CsPbBiBr6 in P21 / DFT-HSE06 / theoretical band gap 3.81 eV
TcU₂N₂ in I4/mmm / DFT-r2SCAN / theoretical band gap 0.00 eV
Ca3B2N4 in C2/m / DFT-HSE06 / theoretical band gap 3.28 eV
Zn₂RhNi in Fm3̄m / DFT-r2SCAN / theoretical band gap 0.00 eV